DFT results

Mn on Ga's site next to interstitial F in wurtzite GaN (P63mc) (charge +2, spin 1/2, about Cs symmetry, nucleus: Ga with 4 N at 1.93 to 2.04 Å, 3.24 Å from the atom with the most spin, mean of 2 alike) was studied in DFT-HSE06 (remark: may be spin-contaminated; the isotropic part lacks core polarization), where its ⁶⁹Ga principal hyperfine coupling constant (smallest in magnitude) equals 43.9 MHz, its ⁶⁹Ga principal hyperfine coupling constant (second largest in magnitude) equals 44.2 MHz and its largest-magnitude principal value of the ⁶⁹Ga hyperfine tensor equals 48.5 MHz.
Al on Ga's site next to Zn on Ga's site in beta-Ga2O3 (C2/m) (charge 0, spin 1/2, on the Ga site with 4 O at a mean 1.84 Å and the Ga site with 6 O at a mean 2.00 Å, about C1 symmetry, nucleus: Ga with 4 O at 1.83 to 1.86 Å, 3.22 Å from the atom with the most spin) was studied in DFT-HSE06 (remark: the isotropic part lacks core polarization), where its ⁶⁹Ga principal hyperfine coupling constant (smallest in magnitude) equals -21.3 MHz, its ⁶⁹Ga principal hyperfine coupling constant (second largest in magnitude) equals -22.9 MHz and its largest-magnitude principal value of the ⁶⁹Ga hyperfine tensor equals -23.2 MHz.